DFT results

We ran DD-PBE0 on HSE06 geometries on the N-Fe pair (Nᵢ–Fe_{Ga}) in GaN (charge +1, spin 5/2, about C1 symmetry, nucleus: Ga with 4 N at 1.93 to 1.96 Å, 3.17 Å from the atom with the most spin) (remark: a state with opposed spins is lower; not HSE06's ground state; the isotropic part lacks core polarization) and found that its isotropic hyperfine parameter a(⁶⁹Ga) is 6.71 MHz and its anisotropic part (A∥ − a_iso)/2 of the ⁶⁹Ga hyperfine interaction is 0.99 MHz.